ωB97M-V//ωB97X-D3(BJ) run on gaseous PdH(acac)⁺, rearranged, cation of: (acetylacetonato)hydridopalladium finished: ground-state spin multiplicity = 2